* B33 ZrNi (#63): r2SCAN+rVV10 cohesive energy 5.90 eV per atom; vs experiment: cohesive energy = 5.88 eV per atom (B33 (CrB type))
* Li2MoO4 (R-3): r2SCAN+rVV10 cohesive energy 5.28 eV per atom
* Na2O (disodium oxide) (#225): r2SCAN cohesive energy 3.03 eV per atom; vs experiment: cohesive energy = 3.03 eV per atom (heats of formation)
* Tl2Te (dithallium telluride) (#15): r2SCAN+rVV10 cohesive energy 2.75 eV per atom; vs experiment: cohesive energy = 2.22 eV per atom (heats of formation)
* LaOBr (lanthanum oxide bromide) (#129): r2SCAN cohesive energy 5.99 eV per atom
* vysotskite (PdS) (P42/m): r2SCAN cohesive energy 3.99 eV per atom; vs experiment: cohesive energy = 3.8 eV per atom
* 3R-copper(I) aluminate: r2SCAN cohesive energy 5.58 eV per atom
* LiSrBO3 (#14): r2SCAN+rVV10 cohesive energy 5.96 eV per atom
* AuCl3 (gold trichloride) (#14): r2SCAN+rVV10 cohesive energy 2.39 eV per atom
* Pd2MnSn (Fm-3m), on the r2SCAN structure: RPA cohesive energy 3.83 eV per atom
* CuF (cuprous fluoride) (#216): r2SCAN cohesive energy 3.30 eV per atom
* rocksalt titanium mononitride (#225): r2SCAN cohesive energy 6.67 eV per atom; vs experiment: cohesive energy = 6.62 eV per atom (NaCl type)
* rhodochrosite (manganese(II) carbonate), cell and ions relaxed in r2SCAN+U: RPA cohesive energy 5.17 eV per atom
* diopside (calcium magnesium disilicate): r2SCAN cohesive energy 6.21 eV per atom
* D022 tantalum trialuminide: r2SCAN cohesive energy 5.05 eV per atom; vs experiment: cohesive energy = 4.79 eV per atom (DO22, derived from heat of formation)
* AgNbO3 (Pbcm): r2SCAN+rVV10 cohesive energy 5.82 eV per atom
* chromium germanium carbide MAX phase: r2SCAN cohesive energy 4.66 eV per atom
* hexagonal MnPtGa (#194): r2SCAN+rVV10 cohesive energy 4.86 eV per atom
* alpha-zirconium monosilicide (#62), at the r²SCAN equilibrium geometry: RPA cohesive energy 6.13 eV per atom
* delta-molybdenum mononitride (#186): r2SCAN+rVV10 cohesive energy 5.99 eV per atom
* LiZnP (F-43m): r2SCAN cohesive energy 2.80 eV per atom
* B2 TiRu (#221), at the r²SCAN equilibrium geometry: RPA cohesive energy 6.37 eV per atom
* khatyrkite (copper dialuminide): r2SCAN+rVV10 cohesive energy 4.03 eV per atom